r2SCAN with HSE06 band edges run on hafnium dioxide (space group #29), Al substitutional on Hf (remark: the host's gap may be too narrow; the carriers probably lie mostly on the host's atoms; this method missed its lab check) finished: (+1/-1) CTL above the VBM = 1.11 eV, (+1/-1) CTL below the CBM = 4.97 eV